Calculated properties

Co$_{4}$Mg$_{3}$Si$_{4}$ (#217) by PBEsol => ΔH$_{f}$ -0.43 eV atom⁻¹
Al$_{3}$As$_{2}$Sb (#156) by PBEsol => bulk elastic modulus 64 GPa
CuAu-type InCuTe$_{2}$ by PET-OMAD-S (machine-learned potential) => ΔH$_{f}$ -0.21 eV atom⁻¹; vs measured: InCuTe2 (I-42d): formation enthalpy = -107.1 kJ/mol
Y2B3C (Imm2) by MACE-MPA-0 (machine-learned potential) => bulk elastic modulus 178 GPa
Nb$_{2}$W$_{5}$Ta (#139), lattice fixed to that of TaW$_{5}$Mo$_{2}$ by r2SCAN => avg. NN distance r$_{NN}$ 2.752 Å, average of the 8 shortest interatomic distances from the Nb site 2.752 Å
BaSrSb2As2 (Pm) by r2SCAN => ΔH$_{f}$ -0.91 eV atom⁻¹
SnCu (Cmcm) by r2SCAN => ΔH$_{f}$ 0.10 eV atom⁻¹
SnSi3Ge6 (Cm) by HSE06 (remark: without LO-TO splitting) => highest optical phonon frequency at Γ 406 1/cm